interstitial O near the interface of orthorhombic Hf0.5Zr0.5O2(100) on amorphous Al2O3, 4.4 Å into the amorphous Al2O3 from interface 1, bonded to 3 Al at charge 0, bonded to 3 Al at charge -2 | HSE06 (remark: one site in one model; shallow levels aren't counted; the defect moves or rebonds away from this site; its depth differs with its charge) | preferred charge state with E_F at the top of the valence band of orthorhombic Hf₀.₅Zr₀.₅O₂: 0.00 e | most stable charge state for E_F at the conduction band minimum of orthorhombic Hf₀.₅Zr₀.₅O₂: -2 e
aqueous cleavage of the Si-Si bond of SiH(OH)-SiH2 in the ring SiH(OH)(SiH2)5 (a cluster model of amorphous silicon) by F⁻, 3 extra explicit H2O, [etchant] = 1 M, associative pathway | PBE0-D3(BJ)/SMD//B3LYP-D4 (remark: this method missed its lab check) | ΔG(separated reactants → reactant complex) at 25 °C: 15.0 kJ/mol | G(TS1) − G(separated reactants) for Si–F formation at 25 °C: 49.5 kJ/mol | ΔG for forming the first intermediate, an adduct, from the separate reactants at 25 °C: 41.3 kJ/mol | Gibbs energy of the 2nd intermediate with respect to the infinitely separated reactants at 25 °C (bond ruptured, new group attached to the centre): 43.6 kJ/mol | ΔG(separated reactants → H-transfer TS3) at 25 °C: 43.5 kJ/mol | ΔG of the product complex vs. separated reactants (25 °C): -34.7 kJ/mol
monoclinic hafnia, tantalum-yttrium pair (TaHf–YHf), charge +1, spin 1/2, about C1 symmetry, nucleus: Ta with 7 O at 1.90 to 2.20 Å, part of the defect, 3.71 Å from the atom with the most spin | PBEsol on HSE06 geometries (remark: transition-metal guests' couplings missed their lab check; the isotropic part lacks core polarization) | dipolar hyperfine coupling constant of ¹⁸¹Ta (T in A∥ = a_iso + 2T): 0.08 MHz
one Cl atom replacing one O atom in a-InGaZnO₄ cooled at a rate of 270 K ps⁻¹ | HISS (remark: a learned potential made the glass; not checked against measurements; a lower hop is often missed; one hop doesn't show how mobile it is; the sites that gave a value needn't be typical) | σ(E_m,min) over sites, Cl single hop, q = +1: 0.87 eV
reaction Ti(CH3)2Cp2* → Ti(cyclo[CCHCHCHCH])(CH3)2(Cp)* + H* on Si/Ti-terminated C54-TiSi2(131) (axes a < b < c) | r2SCAN+rVV10//rev-vdW-DF2 (remark: the same calculation in rev-vdW-DF2 missed its lab check) | transition-state energy relative to the adsorbed reactant: 0.97 eV | TS energy vs. gas-phase reactant: -1.03 eV
a shorted capacitor of tetragonal (P42/nmc) HfO2 (100) between Ir(110) electrodes, 8 cation planes thick, clamped to the polar phase's lattice, pseudocubic indices, fourfold axis in the plane along the polar phase's long axis, fcc Ir strained to fit the film, abrupt single-domain model, planes counted from an interface, mean of both sides | r2SCAN+rVV10 (remark: not checked against measurements) | layer-averaged cation Bader charge (cation layer 1): 2.52 e | layer-averaged cation Bader charge (cation layer 2): 2.65 e | layer-averaged cation Bader charge (cation layer 3): 2.66 e | layer-averaged cation Bader charge (cation layer 4): 2.66 e
amorphous gallium zinc oxide with an atomic Ga:Zn ratio of 2:1, O atom (bonded to 3 Ga; 2.87 Å from the defect) at an O vacancy holding one H (charge +1; as H on metal; the missing O was bonded to 2 Ga and 2 Zn; nearest metals Zn at 1.9 Å, Ga at 1.9 Å, Zn at 2.4 Å, Ga at 2.4 Å and Zn at 3.4 Å) | HSE06 on r2SCAN geometries (remark: such values missed their lab check; a learned potential made the glass) | ¹⁷O quadrupolar coupling constant C_Q: 6.14 MHz
cubic titanium monocarbide (space group #225), tantalum interstitial migration | RPBE on r2SCAN geometries (remark: not checked against measurements) | energy of the true interstitial relative to the lowest-energy configuration, in which it occupies a host site: 2.64 eV
short-circuited Mo(110)/Hf₀.₅Zr₀.₅O₂(001)/Mo(110) capacitor with a polar Pca2_1 film, 8 cation planes thick, ordered alloy, bcc Mo strained to fit the film, abrupt single-domain model, polarization counted from cubic fluorite, with V in place of all the outermost cations and 1/2 O added for each outermost cation at its top interface, polarized toward the top interface, at the interface that the polarization points toward | r2SCAN+rVV10 (remark: not checked against measurements; the film reconstructed here) | interfacial separation (outermost film cations to first electrode plane): 2.44 angstrom | buckling of the first electrode layer: 0.29 angstrom | net charge of the nearer electrode half by Bader partitioning, normalised to interface area: 5.14 e/nm² | avg. Bader charge, outermost film O: -1.12 e | largest outward offset of the film's O from its terminal cation layer: 1.31 angstrom
cubic tantalum metal (space group #229), Ta-site Pd at an edge dislocation with b ∥ ⟨100⟩, b = ⟨100⟩, line direction ⟨011⟩, slip plane (011), defect spacing of 9.3 Å along the line | PBEsol | nearest-neighbor distance of Pd in the bulk: 2.84 angstrom | Lowdin charge of Pd, bulk: 0.38 e
I-loss step SiI₃N(C(CH₃)(NCH₃))(CH₃)* → SiI₂N(C(CH₃)(NCH₃))(CH₃)* + I* on the mixed Sc/Si-terminated ScSi(010) slab (axes c < a < b) | optB88-vdW//rev-vdW-DF2 (remark: the same calculation in rev-vdW-DF2 missed its lab check; it probably has a faster way to split; no saddle, as the path falls straight to the products; a reactant or product has no intact minimum; further bonds break past the saddle) | top of the proposed energy profile, with the gas-phase reactant as the zero of energy: -1.94 eV
zinc-blende InP (space group F-43m), N on P's site next to O on P's site, charge 0, spin 1/2, about Cs symmetry, nucleus: P with 4 In at 2.55 to 2.60 Å, 4.44 Å from the atom with the most spin, mean of 2 alike | HSE06 | integrated spin magnetization in the atom's Voronoi volume: 0.016 electrons | site-projected net spin of s character (PAW sphere): 0.002 electrons | p-projected spin magnetization within the atom's PAW sphere: 0.005 electrons | N_d↑ − N_d↓ in the atom's PAW sphere: 0.001 electrons
reaction Ti(CH3)Cl3* → TiCl3* + CH3* on Al-terminated γ-TiAl(110) precovered with 6.6 C2H5 per nm², A = 1.37 nm² | harmonic transition-state theory on rev-vdW-DF2 (remark: this method missed its lab check on clean surfaces' barriers; the barrier may be far too high, as the path may not begin at the reactant's lowest pose; the surface itself rearranges; the layer rearranges into a higher form than its reference, and a lower one may exist; may include a further rebuilding of the surface; may be too fast, as any rise to the separated fragments isn't counted) | log10 of the unblocked reaction probability per gas-surface encounter at 300 °C (no blocking by the layer): -29.6
HCO adsorbed on Ru(0001) precovered with 1,5-cyclooctadiene at 1.3 molecules per nm², 1.59 nm² cell, cod: 1,5-cyclooctadiene | rev-vdW-DF2 (remark: this method missed its lab check on clean surfaces) | energy of formation from CH₄(g), H₂O(g) and H₂(g): 1.13 eV
amorphous InGaZnO_x (In/Ga/Zn molar ratio 3/2/1), H atom (neighbours Ga at 1.63 Å (which has 4 O), Zn at 2.25 Å (4 O), In at 2.42 Å (5 O); nearest O at 2.46 and 2.52 Å) at an O vacancy holding one H (charge -1; as H on metal; the missing O was bonded to 2 In, 1 Ga and 1 Zn; nearest metals Ga at 1.9 Å, Zn at 2.1 Å, In at 2.2 Å, In at 2.4 Å and In at 3.6 Å) | LAK on r2SCAN geometries (remark: such values missed their lab check, which had only other elements; a learned potential made the glass; it may ionize in a larger cell; metals trap two of the electrons, and in HSE06 such forms are almost never as stable as charge +1) | nuclear quadrupole coupling constant C_Q of ²H: 0.065 MHz | asymmetry η_Q of the quadrupole coupling tensor: 0.11
fluorinated (-111) surface of monoclinic ZrO₂ with 18.0 F atoms per nm², reaction Zr(OiPr)2* + F* + iPrOH(g) → Zr(OiPr)3* + HF(g) at a top Zr atom (originally bonded to 6 F; already out on the surface, 6.4 Å from its lattice site), on a reconstructed surface, cell area 1.33 nm² | RPBE//r2SCAN+rVV10 (remark: not checked against measurements; includes a rearrangement of the surface; the surface has many rebuilt forms, and lower ones may exist; the surface is metastable, as it has a lower form) | reaction energy of the ligand's uptake: 0.56 eV
tetragonal dititanium nitride (space group #136), vacancy-mediated migration of vanadium, on the Ti sublattice, in a pair with one Ti vacancy | optB86b-vdW on r2SCAN geometries | magnetic moment of V at the transition state: 0.45 Bohr magnetons
4H-silicon carbide, silver dopant on a silicon site (AgSi), hexagonal Si position in the 4H lattice, charge q = -1, 2 unpaired e⁻, free-carrier scattering omitted, defects at 1E20/cm3, directional avg. | PBEsol (partly with r2SCAN force constants) + T-matrix and Boltzmann transport (remark: the same calculation in r2SCAN missed its lab check on dopants that give free carriers; leaves out scattering by the defect's spin or reorientation; may not be converged in the phonon mesh; rough, as its electronic state depends on the k-points; the force constants are rough; sensitive to a small gap between the defect's levels) | κ_lat at 300 K with the defects modeled as pure mass disorder: 169 W/mK
reaction Cu(Cp)* → Cu(cyclo[CCHCHCHCH])* + H* on Cu(111) | harmonic transition-state theory on RPBE//rev-vdW-DF2 (remark: an adsorbate's ring lies on the surface, and has nearly left its metal) | log10 of the reverse rate coefficient in s⁻¹ per surface site at 300 °C, for unit coverages of the reacting species: 7.7
inward transport of B at the Si-terminated hexagonal MoSi₂(10-11) surface, 1.4 × 10¹⁴ B atoms/cm², migration from the most favorable site no deeper than 2.15 Å to the most favorable one 2.15–4.3 Å deep | RPBE on rescaled rev-vdW-DF2 geometries (remark: not checked against measurements; the saddle leads to a state with a displaced host atom; not the effective barrier, as the route passes a lower minimum that would trap the atom) | transition-state energy relative to the initial state, excluding zero-point energy: 1.26 eV
clean Mo(110) surface, C atom (bonded to 3 H and Zn, and to Mo of the surface) of intact adsorbed ZnMe2, adsorbate coverage of 0.89 per nm² | RPBE ΔSCF on r2SCAN+rVV10 geometries (remark: its lab check passed, but had no case like this; at best metastable, as a reacted form is lower) | C 1s binding energy (referenced to the Fermi level, calibrated to one measured line): 283.34 eV
amorphous gallium zinc oxide with an atomic Ga:Zn ratio of 1:2, H atom (of a hydroxyl; nearest O at 0.998 and 1.71 Å; its O has Zn at 2.00 Å (which has 4 O), Zn at 2.03 Å (3 O), Zn at 2.05 Å (4 O)) at interstitial H (charge -1; as a hydroxyl; nearest metals Zn at 2.4 Å, Zn at 2.4 Å, Zn at 2.4 Å, Zn at 2.7 Å and Ga at 2.9 Å) | HSE06 on r2SCAN geometries (remark: such values missed their lab check, which had only other elements; a learned potential made the glass; it may ionize in a larger cell; metals trap two of the electrons, and in HSE06 such forms are almost never as stable as charge +1; includes a lasting rearrangement of the glass) | nuclear quadrupole coupling constant C_Q of ²H: 0.197 MHz | asymmetry η_Q of the quadrupole coupling tensor: 0.03
O/W(110) at a coverage of 3.5 atoms/nm², recoil ejection of WO from the surface, kick along the outward normal to the group WO as a whole with ligands that it shared with its neighbours, which has 10 W-W and 2 O-W bonds to the surface and whose W lies 1.15 Å below the highest atom, 0.85 nm² cell at 0 K | r2SCAN molecular dynamics (remark: not checked against measurements) | estimated outward kinetic energy of the ejected W atom after a recoil of 11.77 eV: 0.11 eV | estimated outward kinetic energy of the ejected W atom after a recoil of 12.42 eV: 0.33 eV | estimated outward kinetic energy of the ejected W atom after a recoil of 13.1 eV: 0.05 eV | estimated outward kinetic energy of the ejected W atom after a recoil of 18.59 eV: 5.81 eV
periclase (magnesia), hafnium dopant on a magnesium site (HfMg), charge 0, spin 1, about C2h symmetry, nucleus: Hf with 6 O at 2.19 to 2.22 Å, part of the defect and with the most spin | DD-PBE0 on HSE06 geometries (remark: hardly checked against measurements for such a metal; the orbital term is left out, and may be large; the isotropic part lacks core polarization) | isotropic component of the ¹⁷⁷Hf hyperfine tensor: -43.8 MHz | dipolar ¹⁷⁷Hf hyperfine coupling constant T (A∥ = a_iso + 2T): 4.53 MHz